{"formula": "LaNiBC", "sg": "P4/nmm", "xc": "r2SCAN", "average net Bader charge per La atom [e]": 1.71, "average net Bader charge per Ni atom [e]": -0.09, "average net Bader charge per B atom [e]": 0.49, "average net Bader charge per C atom [e]": -2.11}
{"formula": "InNbO₄ (indium niobate)", "sg": "Cmmm", "xc": "r2SCAN", "average net Bader charge per In atom [e]": 2.04, "average net Bader charge per Nb atom [e]": 2.90, "average net Bader charge per O atom [e]": -1.24}
{"formula": "HgAsS₂Br", "sg": "P2₁/m", "xc": "r2SCAN+rVV10", "average net Bader charge per Hg atom [e]": 0.65, "average net Bader charge per As atom [e]": 0.91, "average net Bader charge per S atom [e]": -0.58, "average net Bader charge per Br atom [e]": -0.41}
{"formula": "BaTa₂N₄", "sg": "Cc", "xc": "r2SCAN", "average net Bader charge per Ba atom [e]": 1.57, "average net Bader charge per Ta atom [e]": 2.47, "average net Bader charge per N atom [e]": -1.63}